Calculated properties

Within PET-MAD-S 1.6 (machine-learned potential), Al1 In1 Sc1 Te4 (Imma, orthorhombic) is found to have a bulk modulus of 47 GPa.
Within PET-OMat-S (machine-learned potential), Ba1 In1 Rh2 (R-3m, rhombohedral) is found to have a bulk modulus of 59 GPa.
Al2 S2 Te1 (I41md, tetragonal) was studied in GGA-PBEsol, where its bulk modulus equals 28 GPa.
Within PET-MAD-S 1.6 (machine-learned potential), Al4 Ca1 Hg4 Mg2 Sr1 (C2/m, monoclinic) is found to have a bulk modulus of 57 GPa.
In2 La1 Pd4 (I4/mmm, tetragonal) was studied in GGA-PBEsol, where its bulk modulus equals 124 GPa.
Within GGA-PBEsol, Al1 Au1 Nb1 (I4mm, tetragonal) is found to have a bulk modulus of 170 GPa.
Within GGA-PBEsol, Fe2 Pd1 Ti3 (P4/mmm, tetragonal) is found to have a bulk modulus of 193 GPa.
Within GGA-PBEsol, Ta3Pd (Pm-3n) is found to have a bulk modulus of 225 GPa.
Within PET-OMAD-S (machine-learned potential), B1 Ca1 Ir1 (C2/m, monoclinic) (remark: doubtful) is found to have a bulk modulus of 109 GPa.
Within GGA-PBEsol, B1 Cu1 Sc1 (Cmcm, orthorhombic) is found to have a bulk modulus of 145 GPa.
Mn1 Ni2 Rh1 Se8 (C2/m, monoclinic) was studied in rVV10 (remark: not the ground state), where its bulk modulus equals 54 GPa.
Cu4Zn2SiGeS8 (C2) was studied in PET-OMAD-S (machine-learned potential), where its bulk modulus equals 85 GPa.
Au8 Bi3 In4 Sb1 (Fmm2, orthorhombic) was studied in PET-OMat-S (machine-learned potential), where its bulk modulus equals 66 GPa.
Al2 Co1 Fe4 (R-3m, rhombohedral) was studied in SevenNet-0 (machine-learned potential), where its bulk modulus equals 147 GPa.
Pt5 Sn2 (P4/mmm, tetragonal) was studied in HSE06 hybrid DFT, where its bulk modulus equals 195 GPa.
TiNbC (R3m) was studied in SevenNet-l3i5 (machine-learned potential), where its bulk modulus equals 133 GPa.